Calculated properties

With r2SCAN meta-GGA, we obtain for Al<sub>2</sub>Te<sub>3</sub> in No. 9 (under 1.5 GPa) a static k value of 9.7.
Calculations on As<sub>4</sub>Ga<sub>5</sub>Sb in No. 44 (using the Al<sub>5</sub>As<sub>4</sub>Sb cell parameters) with HSE06 hybrid DFT yield a calculated electronic band gap of 0.84 eV.
Calculations on ordered Rb0.8K0.2H in R-3m, rhombohedral with GGA-PBEsol (remark: doubtful) yield an electron band mass of 0.47 m₀.
With DFT-LDA, we obtain for La<sub>4</sub>N<sub>3</sub> in No. 139 a density of states N(E) averaged over approximately E<sub>F</sub> ± 0.2 eV of 0.456 states/eV per atom.
Calculations on O<sub>5</sub>Sc<sub>2</sub>Sr<sub>2</sub> in No. 12 (under 2.5 GPa) with r2SCAN meta-GGA yield a volume per atom of 13.7 Å³/atom.
Calculations on BaAgZn2Ga in Imm2 with AM05 yield a density of states N(E) averaged over approximately E<sub>F</sub> ± 0.2 eV of 0.503 states/eV per atom.
Calculations on Co<sub>4</sub>NiPdSc<sub>6</sub> in No. 139 with HSE12 yield a calculated electronic band gap of 0.00 eV.
Calculations on InNbO<sub>4</sub> in No. 30 (biaxially strained by -2.4% in the (001) plane) with DD-r²SCANH yield a calculated electronic band gap of 5.76 eV.
Calculations on Hf<sub>2</sub>S in No. 194 (biaxially strained by +2.4% in the (10-10) plane) with r2SCAN meta-GGA (remark: without LO-TO splitting) yield a highest Γ-point phonon frequency of 291 cm-1.
Calculations on IrMnMoSi in No. 44 with SOGGA yield a density of states N(E) averaged over approximately E<sub>F</sub> ± 0.4 eV of 0.370 states/eV per atom, a spin polarization near the Fermi level of 27.76 % and a largest atomic spin magnetic moment of 2.514 μ_B.
Calculations on AuPt<sub>4</sub> in No. 12 with PET-OMat-S (machine-learned potential) yield a lowest optical phonon frequency at Γ (imaginary shown as negative) of 27.08 cm-1.
With r2SCAN meta-GGA, we obtain for PtTiZr<sub>2</sub> in No. 40 an electron-phonon coupling constant λ of 0.925 and an electronic mean free path ℓ at 300 K of 1.520 nm.
Calculations on MoV<sub>4</sub>Zr in No. 216 with PET-OMat-S (machine-learned potential) yield a formation energy of 0.01 eV per atom.
With GGA-PBEsol, we obtain for KN<sub>2</sub>Ta in No. 122 a hole effective mass m<sub>h</sub>* harmonically averaged over directions of 0.947 m₀, an arithmetic mean of the Voigt and Reuss shear moduli of 28.69 GPa, a modulus of elasticity (Hill average) of 73.72 GPa, an elastic constant C<sub>11</sub> of 113.7 GPa and an elastic constant C<sub>12</sub> of 24.45 GPa.
Calculations on Hf<sub>2</sub>Si in No. 140 with M06-SX yield a volume per atom of 18.5 Å³/atom.
Calculations on Ni<sub>4</sub>W in No. 139 with GGA-PBEsol yield a transverse sound velocity v<sub>t</sub> of the polycrystalline aggregate of 2.811 km/s and an elastic Debye temperature θ<sub>D</sub> of 415.8 K.